Calculated properties

We ran LDA on TiSeS4 in P2/m and found that its onset of strong absorption (10 per μm) is 0.945 eV, its reflectance at 589 nm is 37.06 %, its refractive index at 589 nm is 3.258, its extinction coefficient at 589 nm is 1.605, its refractive index at 193 nm is 0.774 and its extinction coefficient at 193 nm is 1.782. We ran GGA-PBEsol on Mg2Cd2S3Se in Cmm2 and found that its transverse speed of sound in a polycrystal is 2.110 km/s and its elastic Debye temperature is 243.8 K. When CH$_4$N$_2$Se in P4/nmm (at 1 GPa) is calculated with PBEsol+D3(BJ), the computed smallest direct gap is 3.694 eV. When rhombohedral graphite (C) in R-3m (+1% uniaxial strain along [11-20]) is calculated with r2SCAN+rVV10, the lattice constant c is 10.03 Å, the density is 2.262 g/cm³, the mean distance to the nearest neighbour is 1.419 Å, the shortest distance from C to its first shell of neighbours is 1.419 Å, the longest distance from C to its first shell of neighbours is 1.428 Å and the mean transverse strain is -0.039 %. In the lab, unstrained C (graphite, rhombohedral, R-3m) shows a = 2.46, c = 10.06 Å. In the lab, unstrained C (phase not stated) shows a density of 3.51 g/cm³.